Computed values

Calculations on Rb2MgZnF6 (P4/mmm, no. 123) with SCAN yield a calculated direct band gap of 6.801 eV.

Calculations on CdZn2Se3 (P63mc) with MACE-MPA-0+D3(BJ) (machine-learned potential) yield a total energy with respect to the P3m1 configuration with 33% unlike-atom pairs of -0.132 meV atom⁻¹.

With WC, we obtain for PdAl2 (Fm-3m, no. 225) a calculated energy gap of 0.00 eV.

With DFT (PBE), we obtain for GeSi2O6 (C222, no. 21) (+0.8% uniaxial strain along [100]) an atomic volume of 14.9 Å^3/atom.

With DFT (PBE), we obtain for MgZn2O3 (P63mc, no. 186) a density of 4.575 g/cm³, a mean distance to the closest neighbouring atom of 1.996 Å, a cell parameter a of 3.291 Å and a cell parameter along the c axis of 15.71 Å.

Calculations on Lu2ScAlO6 (I4/m) (at 8 GPa) with mBJ yield a calculated direct band gap of 5.575 eV.

Calculations on Ba2AlTaO6 (Fm-3m, no. 225) (started as R-3) with DFT (LDA) yield a bulk modulus B of 191 GPa.

Calculations on InGaSeTe (P-6m2, no. 187) with PBE+D3(BJ) yield a wavenumber of the lowest-lying optical phonon at the Brillouin zone centre (negative if imaginary) of 19.78 cm-1.